{"formula": "Ge4SnSiN8", "sg": "R3m", "xc": "PBEsol+D3(BJ)", "remark": "doubtful: it includes the strain energy of another functional's geometry", "alloy formation enthalpy from the R3m parent compounds Ge2SiN4 and Ge2SnN4 [meV atom⁻¹]": 56.92}